Ni | DFT (PBE) (remark: doubtful) | bulk elastic modulus: 202 GPa [measured: bulk modulus = 176 GPa (fcc, polycrystal)]
CdZnS2 (P-4m2), on the lattice of CdZnSe2 | PET-MAD-S 1.6 (machine-learned potential) | bulk elastic modulus: 33 GPa
Mo4S3Se4Te (Pm) | GFN1-xTB (tight binding) (remark: doubtful: it relaxed to a cell whose proportions differ from the given one's by over 8%) | bulk elastic modulus: 52 GPa
AgAuGa2O4 (P-6m2) | MACE-MPA-0 (machine-learned potential) | bulk elastic modulus: 135 GPa
tetragonal ScYN$_{2}$ (#123) | PET-OMat-S (machine-learned potential) | bulk elastic modulus: 170 GPa
SiGe (P63/mmc) | DFT (PBE) | bulk elastic modulus: 72 GPa
MgSn3 (Cmmm) | SevenNet-0 (machine-learned potential) | bulk elastic modulus: 41 GPa
rhombohedral ordered AlAs$_{0.5}$P$_{0.5}$ (#160) | MACE-MPA-0+D3(BJ) (machine-learned potential) | bulk elastic modulus: 96 GPa